{"formula": "zinc-blende GaAs", "sg": "F-43m, cubic", "case": "lithium atom occupying a gallium lattice site", "xc": "HSE06", "remark": "spin-orbit coupling matters here, and is left out; may be too deep", "(-1/-2) defect level above the top of the valence band [eV]": 0.43, "(-1/-2) defect level below the bottom of the conduction band [eV]": 0.92, "expt.": "GaAs (F-43m): defect level above the valence band = 0.05 eV (for Li, acceptor, second of two levels)"}
{"formula": "CH2CHCC adsorbate on the Al/Rh-terminated RhAl(110) facet", "xc": "rev-vdW-DF2", "Bader net charge Q_ads [e]": -1.05, "adsorption-induced work function shift Δφ for a surface area of 1.01 nm² per adsorbate [eV]": -0.41, "highest harmonic vibrational frequency of the adsorbate [cm-1]": 3144}